Calculated properties

| Crystal | Symmetry | Case | Method | Remark | Result |
|---|---|---|---|---|---|
| monoclinic HfO2 | P21/c | La on Hf's site next to Zr on Hf's site, charge 0, spin 1/2, about C1 symmetry, nucleus: Zr with 7 O at 1.97 to 2.27 Å, part of the defect, 3.89 Å from the atom with the most spin | hybrid DFT (HSE06) | the isotropic part is numerically unsure by about 3 MHz; the isotropic part lacks core polarization | ⁹¹Zr isotropic hyperfine coupling constant 0.14 MHz |
| non-crystalline In-Zn oxide of metal composition In:Zn = 2:1 | - | Zn atom (bonded to 4 O; 2.50 Å from the defect) at interstitial H (charge +1; as a hydroxyl; nearest metals Zn at 2.5 Å, In at 2.6 Å, In at 2.7 Å, In at 3.1 Å and Zn at 3.1 Å) | LAK on r2SCAN geometries | such values missed their lab check; a learned potential made the glass; includes a lasting rearrangement of the glass | QCC C_Q for Zn-67 23.4 MHz |
| Si(100)-(2×1) with F-saturated dimers (1 F on each dimer Si) | - | one impact of a neutral 5 eV F atom, incident along the surface normal, aim point 0.1 Å from the topmost Si, trajectory 0.59 Å from F (1.5 Å above the top) and 0.10 Å from a top Si, T = 0 K, depth measured down from the topmost host atom (negative above) | r2SCAN molecular dynamics | the total energy wasn't well conserved; one trajectory, not a mean | projectile kinetic energy at 80.2 fs 1.59 eV; projectile kinetic energy at 101.6 fs 0.50 eV; projectile kinetic energy at 169.9 fs 0.40 eV; projectile kinetic energy at 264 fs 0.46 eV; projectile kinetic energy at 276.6 fs 0.12 eV; projectile kinetic energy at 349.1 fs 1.32 eV |
| bimolecular surface reaction of Zn(C2H5)2 and WCl6 adsorbates to Zn(C2H5)2Cl and WCl5 adsorbates on the (110) face of tungsten | - | - | harmonic transition-state theory on RPBE//rev-vdW-DF2 | only an estimate, as no saddle converged | log10 of the forward rate constant in s⁻¹ at 200 °C, per site at unit coverages 3.5; log10 of the forward rate constant in s⁻¹ at 300 °C, per site at unit coverages 5.0; log10 of the forward rate constant in s⁻¹ at 400 °C, per site at unit coverages 6.1 |
| hydroxyl-covered m-ZrO2(-111) bearing 4.5 bridging OH/nm² | - | ordered monolayer of the aminosilane C10H17NSi (O-H* + R-SiMe2(NMe2) → O-SiMe2R* + HNMe2, R = phenyl), 1-molecule cell, 2.25 molecules/nm² | rev-vdW-DF2 | not checked against measurements | grafting energy per molecule from the vapour onto the ungrafted surface (favourable when negative) -1.19 eV; area-normalised energy of reaction between the uncoated substrate and the vapour (negative when exothermic) -2.7 eV/nm² |
| HF adsorbed on Ru(0001) precovered with 11.8 F per nm² | - | 1.02 nm² cell | RPBE//rev-vdW-DF2 | the same calculation in rev-vdW-DF2 missed its lab check on clean surfaces; an adsorbed state may be short-lived | ΔE_ads (negative for stable adsorption) -0.17 eV |
| reaction Ni(CH2CHCH2)(Cp)* → Ni(Cp)* + CH2CHCH2* on Si-terminated NiSi2(111) precovered with 5.2 CH2CHCH2 per nm² | - | surface cell area 1.15 nm² | harmonic transition-state theory on r2SCAN+rVV10//rev-vdW-DF2 | the same calculation in rev-vdW-DF2 missed its lab check on clean surfaces' barriers; the barrier may be too high, as the path starts above the reactants' lowest state; counts from the reactant's rearranged layer; the top may be too high, as its layer is in a higher form than the reactant's; the search may have missed a lower arrangement of the layer; the path may rise further; a lower path may have been missed; only an estimate, as no saddle converged; may be too fast, as any rise to the separated fragments isn't counted | log10(reaction probability per collision from the gas) at 300 °C, site blocking by the layer ignored -34.0 |
| fluorinated hexagonal (wurtzite) ZnO(10-10) with a surface F density of 11.9 nm⁻² | - | surface F atom (bonded to 3 Zn; 3.0 Å below the adsorbate-free surface's top heavy atom; one of 2 alike) beside reacted BCl3 (split into BCl2 (on O) and Cl (on Zn)), surface coverage 0.75 nm⁻² | r2SCAN ΔSCF on r2SCAN+rVV10 geometries | its lab check passed, but had no case like this; the surface is metastable, as it has a lower form; other products may be lower | F 1s BE (vs. E_vac of the adsorbate-free surface, one-point calibration to experiment) 691.11 eV |
| wurtzite gallium mononitride | P6_3mc | boron–manganese complex (B_Ga–Mn_Ga), charge +1, spin 3/2, about C1 symmetry, nucleus: Ga with 4 N at 1.94 to 1.98 Å, 3.12 Å from the atom with the most spin | PBEsol on HSE06 geometries | the isotropic part lacks core polarization | Fermi contact term for ⁶⁹Ga 30.5 MHz; b(⁶⁹Ga) (axial hf term, A∥ = a + 2b) 1.94 MHz |
| cassiterite (tin(IV) oxide) | - | indium substitutional on tin, charge +1, spin 1, about C2v symmetry, nucleus: Sn with 6 O at 2.00 to 2.17 Å, 2.17 Å from the atom with the most spin, mean of 2 alike | PBEsol on HSE06 geometries | not a gapped ground state in this method | Voronoi spin population of the atom -0.006 electrons |
| initially bare rutile TiO2(110), after replacing 3.5 O per nm² by S | - | 1.15 nm² surface cell | RPBE//r2SCAN+rVV10 | sensitive to the slab's thickness | shift of the vacuum level from the unmodified surface, relative to the potential deep in the slab 0.41 eV |
| gas-phase reaction of MoF5 with Al(N(CH3)2)3 giving Mo(N(CH3)2)F4 and Al(N(CH3)2)2F by ligand exchange | - | - | transition-state theory with Eckart tunneling on r2SCAN-D4//ωB97X-D3(BJ) | not checked against measurements; in ωB97M-V at 300 °C it's limited by collisions, so only an upper bound; a lower saddle may exist; overstated, as the saddle lies below the reactants; the pair may be trapped as a complex | log10 of the bimolecular rate constant in cm³/(molecule·s) at 100 °C (high-pressure limit) -9.6; log10 of the bimolecular rate constant in cm³/(molecule·s) at 200 °C (high-pressure limit) -9.6; log10 of the bimolecular rate constant in cm³/(molecule·s) at 300 °C (high-pressure limit) -9.5; log10 of the bimolecular rate constant in cm³/(molecule·s) at 400 °C (high-pressure limit) -9.5 |
| orthorhombic Hf0.5Zr0.5O2(100) on amorphous SiO2 | - | added Al atom (bonded to 5 O at 1.77 to 2.02 Å; 1.5 Å into the orthorhombic Hf0.5Zr0.5O2 from the interface) at an O vacancy with 2 Al in place of Hf and Zr beside it (charge +2; 1.2 Å into the orthorhombic Hf0.5Zr0.5O2 from the interface) in a stack | hybrid DFT (HSE06) | one small model of the interface; the alloy is an ordered stand-in | ground-state IAO charge of Al 1.25 e |
| Al(CH3)2 adsorbed on Al/Co-terminated CoAl(110) precovered with 6.6 CO per nm² | - | 0.91 nm² cell | r2SCAN+rVV10//rev-vdW-DF2 | the same calculation in rev-vdW-DF2 missed its lab check on clean surfaces; the slab's lower magnetic state isn't used | formation energy referenced to solid Al and gas-phase CH4 and H2 -0.18 eV |
| β-trisilicon tetranitride | P6_3/m | technetium substitutional on silicon, total magnetic moment 2 μB for q = +1 and 1 μB for q = 0 | hybrid DFT (HSE06) | such values missed their lab check | relaxation energy in charge state +1, from the equilibrium geometry of charge state 0 0.59 eV; Huang-Rhys parameter for charge state +1, from the relaxed geometry of charge state 0 9.3; ħω_eff, charge state q = +1, along the +1/0 configuration coordinate 50 meV; relaxation energy in charge state 0, from the equilibrium geometry of charge state +1 0.59 eV; Huang-Rhys parameter for charge state 0, from the relaxed geometry of charge state +1 9.3; ħω_eff, charge state q = 0, along the +1/0 configuration coordinate 50 meV |
| pre-reactive complex of the abstraction Hf(CH3O)4 + Br → Hf(CH3O)3(HCHO) + HBr in the gas phase | - | spin doublet | ωB97X-D3(BJ) | - | integrated spin density on the atoms of reactant 1 0.40 |